TASK gives N replacing O, plus added H, near the interface of an amorphous HfO2 layer on amorphous In3GaZn2O8 (2.6 Å into the a-In3GaZn2O8 from interface 1) (remark: one site in one model; a metastable level in HSE06; the glass itself may hold the carrier; the passivant doesn't stay bonded at the defect; a nearby site is lower; a lower state of another sort isn't counted; includes a wider rearrangement of the stack; the same calculation in HSE06 missed its lab check) a transition level above valence band of amorphous In3GaZn2O8 (+5/+4) of 1.17 eV.
HSE06 ΔSCF on r2SCAN+rVV10 geometries gives a Cl atom (bonded to Ge of the surface) of reacted BCl3 (split into BCl2HO (with OH from the slab, with no bond to the surface) and Cl (on Ge)) on Ge(100)-2×1 surface saturated with H–Ge–Ge–OH dimers, all oriented the same way within a row (adsorbed at an areal density of 0.78/nm²) (remark: not checked against measurements; other products may be lower) a core-level Cl 2p3/2 binding-energy shift (relative to Cl bonded to B in gaseous BCl3) of -3.60 eV.